According to harmonic transition-state theory on r2SCAN+rVV10//rev-vdW-DF2, the reaction IrCp(CO)2* → Ir(cyclo[CCHCHCHCH])(CO)2* + H* on Ir(111) precovered with 3.7 NH per nm² (1.61 nm² cell) (remark: the same calculation in rev-vdW-DF2 missed its lab check on clean surfaces' barriers; the layer has a lower arrangement that the search missed; the layer rearranges into a higher form than its reference, and a lower one may exist; the search may have missed a lower arrangement of the layer; may be too fast, as any rise to the separated fragments isn't counted) has a log10 of the reactive sticking probability at 300 °C, assuming no blocking by the layer of 0.0.